the transition state of the first step in aqueous-phase Si-N cleavage of the SiCN model compound Si(CH3)(OH)2-NHSiH3 by H3PO4 plus H3O⁺ (3 further explicit waters, etchant at 1 mol/L, its parts already together, associative path; at this point: Si-O forms) was studied in B3LYP-D4/C-PCM, where its Si–N_LG distance (LG: leaving group) equals 1.882 Å, its modulus of the imaginary frequency ω_i equals 74 1/cm, its Si-O distance (forming bond) equals 2.513 Å and its forming bond–leaving group bond angle equals 170 degrees.

Within optB88-vdW//rev-vdW-DF2, the reaction cyclo[C(CHCH2)CHCHCHCH]* → cyclo[C(CCH2)CHCHCHCH]* + H* on Ru/Si-terminated CsCl-type RuSi(110) precovered with 14.4 Si per nm² (slab cell with a surface area of 0.97 nm²) (remark: the same calculation in rev-vdW-DF2 missed its lab check on clean surfaces' barriers; the surface itself rearranges; the barrier may be too high, as the path starts above the reactants' lowest state; the layer rearranges into a higher form than its reference, and a lower one may exist) is found to have a reverse reaction barrier with respect to separately adsorbed products of 1.49 eV.

Within RPBE, a Ga dangling bond (backed by three N) near the interface of SiO2 on the polar faces of GaN (0.7 Å into the GaN from interface 1, the Ga face, (0001), of GaN against SiO2, total charge 0, reaction: among the atoms of Ga-H + H2O, a step that breaks Ga-H and O-H and forms Ga-O, Ga-H and H-H) (remark: one path at one site in one model; a more direct path may be much lower; not checked against measurements) is found to have a transition-state energy relative to the isolated neutral passivated site and gas-phase H2O of 0.25 eV.

Within hybrid DFT (HSE06), a Ga dangling bond (backed by three As) after H addition, near the Al2O3/In0.5Ga0.5As(110) interface (In0.5Ga0.5As side, 1.1 Å from interface 1, i.e. the upper (110) face of In0.5Ga0.5As meeting Al2O3) (remark: one site in one model; a lower structure may be missing; not checked against measurements) is found to have a reaction energy ΔE of passivation by atom exchange with H2 molecules, for a Fermi level in the middle of the In0.5Ga0.5As band gap (ΔE < 0 if exothermic) of 0.10 eV.

Within PBEsol in Quantum ESPRESSO on r2SCAN+rVV10 geometries, a tetragonal P4mm BaTiO3(001) ferroelectric capacitor with Cr(001) electrodes under short-circuit boundary conditions (TiO2-terminated film of 17 cation planes, bcc Cr electrodes coherently strained to the film, sharp interfaces, monodomain) (remark: not checked against measurements; sensitive to spin; carriers spilled into the film in r2SCAN+rVV10, so barriers and fields reflect a pinned band edge, not the interface) is found to have an E_⊥ in the film (normal to the film plane, negative if opposing P) of -1.8 MV/cm.

F on O's site next to Zn on Sn's site in rutile SnO2 (P42/mnm) (charge 0, spin 1/2, about Cs symmetry, nucleus: Sn with 6 O at 2.03 to 2.09 Å, 4.8 Å from the atom with the most spin, mean of 2 alike) was studied in hybrid DFT (HSE06), where its spin density integrated over the atom's Voronoi cell equals 0.000 electrons.

One impact of a neutral 25 eV Kr atom on Cl-modified Si(100) (10.2 Cl nm⁻² added to the bare p(2×2) buckled-dimer reconstruction) (normal incidence at 0 K, aimed 0.1 Å off the highest Si, the path missing an Cl 1.0 Å above the top by 1.85 Å and a top-level Si by 0.10 Å, z measured downward from the host's highest atom, negative above it) was studied in r2SCAN molecular dynamics (remark: one trajectory, not a mean), where its projectile nearest-neighbour distance after 1.3 fs equals 3.83 Å, its projectile nearest-neighbour distance after 9.8 fs equals 3.27 Å, its projectile nearest-neighbour distance after 18.5 fs equals 2.77 Å, its projectile nearest-neighbour distance after 27.4 fs equals 2.40 Å, its projectile nearest-neighbour distance after 37.8 fs equals 1.90 Å and its projectile nearest-neighbour distance after 43.2 fs equals 1.81 Å.

One Xe atom in amorphous-phase GeSe2 was studied in rev-vdW-DF2 on r2SCAN+rVV10 geometries (remark: not checked against measurements; a learned potential made the glass; in some cells what the saddle joins is unconfirmed, or counted from a lower form of the glass, or the top is approximate, as no saddle converged), where its median E_a for permeation (highest transition state on the easiest route through the glass vs. the free gas, n = 5 cells) equals 1.21 eV and its median diffusion activation energy E_D (5 cells, maximum along the most favourable pathway through the glass, measured from the most stable site) equals 1.30 eV.

Within RPBE//rev-vdW-DF2, cyclo[CH2CH2CH2CH2CH2CH] on the Si/Ti-terminated C54 TiSi2(131) surface (a < b < c setting) (remark: the same calculation in rev-vdW-DF2 missed its lab check) is found to have a formation energy w.r.t. CH4(g) + H2(g) of 5.33 eV.

Within r2SCAN+rVV10, a Si dangling bond (backed by three O) near the interface of nitrided SiO2 on Si0.75Ge0.25(110) strained to Si (6.1 Å into the amorphous SiO2 from interface 1, total charge 0, reaction: Si• + H2O → Si-OH + H) (remark: one path at one site in one model; the bonds that change differ from those named; only one step of a longer route, starting from an intermediate; the products have a lower arrangement; not checked against measurements) is found to have a reverse reaction barrier of 0.71 eV.

H3O⁺-assisted cleavage of the Si–O bond by H3PO4 in water for the Si(OSiH3)F2-OSiH3 cluster model of SiO2 (3 additional explicit water molecules, 1 M preassociated etchant, associative pathway) was studied in LC-ωPBE-D3(BJ)/SMD//B3LYP-D4 (remark: this method missed its lab check; in ωB97M-V/SMD it lies below a neighboring minimum, so is no barrier from that side), where its Gibbs free energy of the second transition state (H transfer) relative to the separated reactants at 25 °C equals 47.1 kJ mol⁻¹.

Within r2SCAN+rVV10, the reaction La-O + CH3OH → La-OCH3 + H-O of one molecule with one La-O bond in amorphous-phase LaAlO3 (lowest located in a site search for this bond type) (remark: this method missed its lab check on reaction energies; a learned potential made the glass; the search is unsure in glasses with a metal; the attacked bond doesn't fully break) is found to have a ΔE_r with respect to the isolated gas molecule and the empty glass host (exothermic if < 0) of -1.37 eV.